First-principles data

[DFT (PBE)] barium strontium titanium oxide Ba2SrTi3O9 (P3m1, no. 156), ε_[1-100] = -2%, uniaxial: strain energy per atom = 2.795 meV atom⁻¹, uniaxial stress σ (positive in tension) = -3.919 GPa
[MACE-MPA-0 (machine-learned potential)] ordered Hf0.5Zr0.5O2 (Pc, no. 7), under biaxial strain of +2% in the (100) plane, other dimensions fixed: strain energy per atom = 12.87 meV atom⁻¹, mean in-plane normal stress in the tension-positive convention = 7.915 GPa
[SevenNet-0 (machine-learned potential)] magnesium cadmium zinc oxide Mg2Cd2Zn3O7 (R3m, no. 160), (0001) in-plane biaxial strain of -2.4%: strain energy per atom = 9.045 meV atom⁻¹, mean in-plane normal stress in the tension-positive convention = -4.530 GPa
[MACE-MPA-0+D3(BJ) (machine-learned potential)] ordered In0.75Ga0.25N (Pm, no. 6), +3% shear, axes [001] and [010]: strain energy per atom = 2.233 meV atom⁻¹, shear stress τ = 1.630 GPa
[EAM (force field)] intermetallic PtCu3Al8 (C222, no. 21), under biaxial strain of +1.5% in the (001) plane, other dimensions fixed: strain energy per atom = 3.485 meV atom⁻¹, mean in-plane normal stress in the tension-positive convention = 2.225 GPa
[PBEsol+D3(BJ)] Al2AsSb (R3m), -2% biaxial strain in the (11-20) plane: strain energy per atom = 8.213 meV atom⁻¹, mean in-plane normal stress in the tension-positive convention = -2.625 GPa
[PET-OMAD-S (machine-learned potential)] matlockite (PbFCl) (P4/nmm), -2% biaxial strain in the (100) plane: strain energy per atom = 3.759 meV atom⁻¹, mean in-plane normal stress in the tension-positive convention = -1.499 GPa
[SevenNet-l3i5 (machine-learned potential)] zirconium tantalum niobium nitride ZrTaNb2N4 (Pmm2, no. 25), (001) in-plane biaxial strain of +2.4%: strain energy per atom = 19.62 meV atom⁻¹, mean in-plane normal stress in the tension-positive convention = 11.55 GPa
[rigid-ion Morse (force field)] barium tin titanium oxide Ba2SnTiO6 (P4/mmm, no. 123), (001) in-plane biaxial strain of +4.5%: strain energy per atom = 38.48 meV atom⁻¹, mean in-plane normal stress in the tension-positive convention = 9.447 GPa
[DFT (PBE)] Ga2AsBi (P3m1), -1% uniaxial strain along [1-100]: strain energy per atom = 0.495 meV atom⁻¹, uniaxial stress σ (positive in tension) = -0.617 GPa
[PET-MAD-S 1.6+D3(BJ) (machine-learned potential)] yttrium scandium indium nitride Y2ScInN4 (C2/m, no. 12), +2.4% [001] uniaxial strain, lateral dimensions fixed: strain energy per atom = 7.332 meV atom⁻¹, uniaxial stress σ (positive in tension) = 7.303 GPa
[MACE-MPA-0 (machine-learned potential)] TiSiO4 (C2, no. 5), +4.5% [001] uniaxial strain, lateral dimensions fixed: strain energy per atom = 10.60 meV atom⁻¹, uniaxial stress σ (positive in tension) = 4.124 GPa
[PET-OMAD-S (machine-learned potential)] scandium zinc aluminum oxide ScZnAlO4 (R3m, no. 160), (0001) in-plane biaxial strain of -1%: strain energy per atom = 2.119 meV atom⁻¹, mean in-plane normal stress in the tension-positive convention = -3.215 GPa
[PBE+D3(BJ)] bismuth niobium bromide BiNbBr8 (C2/m, no. 12), (001) in-plane biaxial strain of -0.75%: strain energy per atom = 0.451 meV atom⁻¹, mean in-plane normal stress in the tension-positive convention = -0.253 GPa
[PET-OMat-S (machine-learned potential)] BiPO4 (Cmcm, no. 63), (010) in-plane biaxial strain of +2.25%: strain energy per atom = 7.842 meV atom⁻¹, mean in-plane normal stress in the tension-positive convention = 3.766 GPa
[PET-MAD-S 1.6 (machine-learned potential)] intermetallic Li9Sn4 (P63/mmc, no. 194), (0001) in-plane biaxial strain of +0.8%: strain energy per atom = 0.605 meV atom⁻¹, mean in-plane normal stress in the tension-positive convention = 0.632 GPa
[PET-MAD-S 1.6 (machine-learned potential)] Sc3Ga2N5 (I4/mmm), +3% biaxial strain in the (100) plane: strain energy per atom = 27.40 meV atom⁻¹, mean in-plane normal stress in the tension-positive convention = 13.17 GPa
[DFT (PBEsol)] marcasite RuP2, under biaxial strain of +3% in the (100) plane, other dimensions fixed: strain energy per atom = 34.87 meV atom⁻¹, mean in-plane normal stress in the tension-positive convention = 12.30 GPa
[MACE-MPA-0 (machine-learned potential)] intermetallic InBi (Immm, no. 71), ε_[100] = +1%, uniaxial: strain energy per atom = 0.428 meV atom⁻¹, uniaxial stress σ (positive in tension) = 0.437 GPa
[DFT (PBE)] ordered Ge0.5Si0.5O2 (Cmmm, no. 65), (001) in-plane biaxial strain of +0.8%: strain energy per atom = 1.221 meV atom⁻¹, mean in-plane normal stress in the tension-positive convention = 2.967 GPa
[EAM (force field)] TaMo (Pm-3m), +1.5% biaxial strain in the (111) plane: strain energy per atom = 8.608 meV atom⁻¹, mean in-plane normal stress in the tension-positive convention = 5.454 GPa
[MACE-MPA-0 (machine-learned potential)] intermetallic AuAl2Bi2 (C2/c, no. 15), ε_[001] = -0.5%, uniaxial: strain energy per atom = 0.058 meV atom⁻¹, uniaxial stress σ (positive in tension) = -0.150 GPa
[PET-OMAD-S (machine-learned potential)] hafnium zirconium tungsten carbide HfZr3WC5 (R3m, no. 160), ε_[11-20] = -3%, uniaxial: strain energy per atom = 13.81 meV atom⁻¹, uniaxial stress σ (positive in tension) = -12.53 GPa
[MACE-MPA-0+D3(BJ) (machine-learned potential)] Cd2HgS3 (Imm2), -2.25% biaxial strain in the (001) plane, other dimensions held: strain energy per atom = 10.01 meV atom⁻¹, mean in-plane normal stress in the tension-positive convention = -2.937 GPa